Simulation summary

crystal & space group & system & method & substitution energy E$_{sub}$ [eV] \\
\hline
Ta$_4$NbN$_5$ & P$\bar{6}$m2 & Mo-on-Nb substitution, on 1 of 4 sublattice sites & r2SCAN+SOC & 1.72 \\